Simulation summary

r2SCAN, of the electrons alone, at long wavelengths gives orthorhombic lanthanum orthotantalate in Cmc2_1, no. 36 a birefringence of 0.068 and a refractive index of 2.166.
HSE06, of the electrons alone, at long wavelengths predicts that triclinic NdTbGaAlO6 in P-1, no. 2 has a birefringence of 0.032 and a refractive index of 1.997.
HSE06, of the electrons alone, at long wavelengths gives palmierite-type tristrontium phosphate a birefringence of 0.008 and a refractive index of 1.696.
r2SCAN, of the electrons alone, at long wavelengths gives Pb2ZnSi2O7 in P42/mnm a birefringence of 0.040 and a refractive index of 1.944.
r2SCAN, of the electrons alone, at long wavelengths gives triclinic LaSc(BO3)2 in P-1, no. 2 a birefringence of 0.106 and a refractive index of 1.872.
r2SCAN, of the electrons alone, at long wavelengths predicts that rhombohedral Ca2ScTaO6 in R3, no. 146 has a birefringence of 0.035 and a refractive index of 2.051.
HSE06, on the structure from r2SCAN, of the electrons alone, at long wavelengths gives monoclinic Gd2O2(SO4) in C2/c, no. 15 a birefringence of 0.077 and a refractive index of 1.861.
r2SCAN, of the electrons alone, at long wavelengths gives monoclinic ZnSc3InGa4TiO15 in P2_1, no. 4 a birefringence of 0.043 and a refractive index of 2.100.
r2SCAN, of the electrons alone, at long wavelengths predicts that pyrochlore Sc2Si2O7 in Fd-3m has a birefringence of 0.000 and a refractive index of 2.028. In experiments on Sc2Si2O7 (thortveitite, C2/m), the refractive index is 1.809 (single crystal, at 589 nm, greatest principal value).
r2SCAN, of the electrons alone, at long wavelengths gives rhombohedral Ca2ErTaO6 in R3, no. 146 a birefringence of 0.085 and a refractive index of 1.936.
r2SCAN, of the electrons alone, at long wavelengths gives CeTh7O16 in Fmmm a birefringence of 0.001 and a refractive index of 2.197.
HSE06, of the electrons alone, at long wavelengths gives monoclinic SrSnSiO5 in C2/c, no. 15 a birefringence of 0.044 and a refractive index of 1.763.
r2SCAN, of the electrons alone, at long wavelengths predicts that NdThTaSiO8 in C2 has a birefringence of 0.050 and a refractive index of 2.033.
r2SCAN, of the electrons alone, at long wavelengths gives Ca2HfZrO6 in P21/c a birefringence of 0.019.
HSE06, of the electrons alone, at long wavelengths gives monoclinic gallium orthoniobate in C2/m, no. 12 a birefringence of 0.095 and a refractive index of 1.988.
r2SCAN, of the electrons alone, at long wavelengths gives rhombohedral Ca2DyTaO6 in R3, no. 146 a birefringence of 0.088 and a refractive index of 1.944.